Formula & Symmetry & System & Functional & Remark & N(E) within ~0.4 eV of E$_{F}$ [states/eV per atom] \\
\hline
trigonal C$_{2}$HfSc$_{3}$Sn$_{2}$ & P3m1, No. 156 & neutral C-site vacancy (VC) (next to 3 Hf and 3 Sc), 32-site supercell & optB88-vdW & - & 0.413 \\
SnPtS2Te2 & P3m1 & - & r2SCAN+D3(BJ) & - & 0.244 \\
tetragonal CuIr$_{4}$ & I4/m, No. 87 & - & rMS-RPBEl & - & 0.919 \\
rhombohedral Mg$_{2}$Pt$_{3}$Si & R$\bar{3}$m, No. 166 & neutral Mg-site vacancy (VMg), 24-site supercell & vdW-DF3-opt2 & - & 0.280 \\
InGa4N4Sb & Cm & - & optPBE-vdW & doubtful & 0.127 \\
InSnSb & P3m1 & Zn substituting for In, 1 in 9 & HSE06 & - & 0.380 \\
tetragonal Al$_{5}$W$_{2}$ & P4/mbm, No. 127 & - & WC & - & 0.442 \\
rhombohedral Mo$_{7}$V & R$\bar{3}$m, No. 166 & neutral vanadium-on-Mo antisite defect (site 2 of 3), 32-site supercell & PBEsol & - & 0.555 \\